Simulation summary

Compound & Space group & Theory & Remark & Hole mass (harmonic mean over directions) [m_e] \\
\hline
orthorhombic thallium niobium fluoride (TlNbF$_8$) & Amm2 & GGA-PBEsol & doubtful & 0.919 \\
monoclinic lithium calcium iron oxide (LiCaFeO$_3$) & C2 & r²SCAN & doubtful & 3.003 \\